First-principles data

formula, case, method, remark, result
Sn on Si's site near the interface of pseudomorphic Si0.75Ge0.25 on Si(001), "2.1 Å into the Si0.75Ge0.25 from interface 1, at a site bonded to 4 Si, Fermi level at the VBM of Si0.75Ge0.25, against grey Sn and Si", r2SCAN, one site in one model; not checked against measurements, E_f (q = 0) 0.61 eV
SiHCH₃ adsorbed on the Si/Ti-terminated Ti₅Si₃(0001) surface, -, RPBE//rev-vdW-DF2, the same calculation in rev-vdW-DF2 missed its lab check; the program warned about an electronic state, "ΔE_form with CH₄, SiH₄ and H₂ gases as the energy reference -0.31 eV"
SiHI₂ adsorbed on the Si-terminated NiSi₂(111) surface pre-covered by 6.1 I nm⁻², 1.15 nm² cell, rev-vdW-DF2, this method missed its lab check on clean surfaces, "ΔE_form with HI, SiH₄ and H₂ gases as the energy reference -1.55 eV; weakening of adsorption relative to the clean surface (positive if weaker) 0.93 eV"
Ga interstitial near the amorphous Al₂O₃/amorphous InGaZn₄O₇ interface, "0.2 Å into the amorphous Al2O3 from interface 1, bonded to 4 O at charge +3, bonded to 3 O + 2 Zn at charge +1, Fermi level at the VBM of amorphous InGaZn4O7, against α-Ga", HSE06, one site in one model; a hybrid's energy for a metal is a doubtful reference; not checked against measurements, E_f (q = +1) -1.58 eV